Task: estimate the DFT (r2SCAN) result for Ca2PtZn5 [Cmcm].
Answer: Re ε_r at 633 nm wavelength -13 and imaginary dielectric function ε_2(633 nm) 15

Task: estimate the DFT (r2SCAN) result for La6RuRh2Pt [R3].
Answer: Re ε_r at 633 nm wavelength 2.5 and imaginary dielectric function ε_2(633 nm) 19

Task: estimate the r2SCAN+rVV10 result for CsUSeS [R3m].
Answer: Re ε_r at 633 nm wavelength 3.6 and imaginary dielectric function ε_2(633 nm) 1.2

Q: What does DFT (r2SCAN) give for LaFe2Al3 [P6/mmm]?
A: The Re ε_r at 633 nm wavelength is 0.86 and the imaginary dielectric function ε_2(633 nm) is 21.

Q: What does DFT (r2SCAN) give for Y2PdCu3Ge4 [P-4m2]?
A: The Re ε_r at 633 nm wavelength is -3.1 and the imaginary dielectric function ε_2(633 nm) is 16.

Q: What does DFT (r2SCAN) give for La4RhPt3 [Pmm2]?
A: The Re ε_r at 633 nm wavelength is 5.6 and the imaginary dielectric function ε_2(633 nm) is 19.

Q: What does DFT (r2SCAN) give for CaMg3In4 [P4/mmm]?
A: The Re ε_r at 633 nm wavelength is -19 and the imaginary dielectric function ε_2(633 nm) is 12.

Task: estimate the DFT (r2SCAN) result for ZrFeSi2 [Pnma].
Answer: Re ε_r at 633 nm wavelength 12 and imaginary dielectric function ε_2(633 nm) 30

Q: What does DFT (r2SCAN) give for Sc6BiAs2Se3 [C2/m]?
A: The Re ε_r at 633 nm wavelength is 5.6 and the imaginary dielectric function ε_2(633 nm) is 7.3.

Q: What does DFT (r2SCAN) give for Gd3Cu4Sn4 [Immm]?
A: The Re ε_r at 633 nm wavelength is 6.0 and the imaginary dielectric function ε_2(633 nm) is 19.

Q: What does r2SCAN+rVV10 give for Y4SbTe3 [I4/mmm]?
A: The Re ε_r at 633 nm wavelength is 2.2 and the imaginary dielectric function ε_2(633 nm) is 2.7.

Task: estimate the DFT (r2SCAN) result for Fe2Ge [I4/mmm].
Answer: Re ε_r at 633 nm wavelength -3.4 and imaginary dielectric function ε_2(633 nm) 16

Task: estimate the DFT (r2SCAN) result for LuNi2Ge2 [I4/mmm].
Answer: Re ε_r at 633 nm wavelength -0.87 and imaginary dielectric function ε_2(633 nm) 10

Q: What does DFT (r2SCAN) give for AuSn3P2 [I4/mmm]?
A: The Re ε_r at 633 nm wavelength is -20 and the imaginary dielectric function ε_2(633 nm) is 31.

Task: estimate the DFT (r2SCAN) result for BaNi2P4 [Fddd].
Answer: Re ε_r at 633 nm wavelength 7.2 and imaginary dielectric function ε_2(633 nm) 13

Q: What does DFT (r2SCAN) give for Y2Ru2Zn15 [R-3m]?
A: The Re ε_r at 633 nm wavelength is -8.5 and the imaginary dielectric function ε_2(633 nm) is 25.

Task: estimate the DFT (r2SCAN) result for Y2Zn16Ga [R3m].
Answer: Re ε_r at 633 nm wavelength 2.7 and imaginary dielectric function ε_2(633 nm) 33

Task: estimate the DFT (r2SCAN) result for La2Ni2InAl [Cm].
Answer: Re ε_r at 633 nm wavelength 1.3 and imaginary dielectric function ε_2(633 nm) 19

Q: What does DFT (r2SCAN) give for BaCu2Ag [R-3m]?
A: The Re ε_r at 633 nm wavelength is -6.2 and the imaginary dielectric function ε_2(633 nm) is 8.5.

Q: What does DFT (r2SCAN) give for Y5Ir2Ge [I4/mcm]?
A: The Re ε_r at 633 nm wavelength is 1.7 and the imaginary dielectric function ε_2(633 nm) is 20.

Task: estimate the DFT (r2SCAN) result for Th7Co3 [P6_3mc].
Answer: Re ε_r at 633 nm wavelength -15 and imaginary dielectric function ε_2(633 nm) 29

Q: What does DFT (r2SCAN) give for Ni3B [P2_1/m]?
A: The Re ε_r at 633 nm wavelength is -9.2 and the imaginary dielectric function ε_2(633 nm) is 16.

Task: estimate the DFT (r2SCAN) result for SrZn2InSn [I4mm].
Answer: Re ε_r at 633 nm wavelength 5.3 and imaginary dielectric function ε_2(633 nm) 24

Task: estimate the DFT (r2SCAN) result for Ag8Ge [I4/mmm].
Answer: Re ε_r at 633 nm wavelength -18 and imaginary dielectric function ε_2(633 nm) 9.7

Q: What does DFT (r2SCAN) give for Sc2Pd6Al [R-3m]?
A: The Re ε_r at 633 nm wavelength is 3.7 and the imaginary dielectric function ε_2(633 nm) is 25.

Task: estimate the DFT (r2SCAN) result for Ho4Co3Ga16 [P4/mmm].
Answer: Re ε_r at 633 nm wavelength 5.6 and imaginary dielectric function ε_2(633 nm) 31

Q: What does DFT (r2SCAN) give for La2RhGe3 [P6/mmm]?
A: The Re ε_r at 633 nm wavelength is 4.7 and the imaginary dielectric function ε_2(633 nm) is 19.

Q: What does DFT (r2SCAN) give for La3Pt4Si4 [Immm]?
A: The Re ε_r at 633 nm wavelength is -1.3 and the imaginary dielectric function ε_2(633 nm) is 11.

Q: What does DFT (r2SCAN) give for La2Ni4InSb3 [P-4m2]?
A: The Re ε_r at 633 nm wavelength is 2.2 and the imaginary dielectric function ε_2(633 nm) is 16.

Task: estimate the DFT (r2SCAN) result for PtPS [P213].
Answer: Re ε_r at 633 nm wavelength 2.9 and imaginary dielectric function ε_2(633 nm) 3.3

Task: estimate the DFT (r2SCAN) result for SrRuIn4 [Cmcm].
Answer: Re ε_r at 633 nm wavelength -6.2 and imaginary dielectric function ε_2(633 nm) 19

Task: estimate the DFT (r2SCAN) result for Ta2PdPt9 [P4/mmm].
Answer: Re ε_r at 633 nm wavelength 4.1 and imaginary dielectric function ε_2(633 nm) 39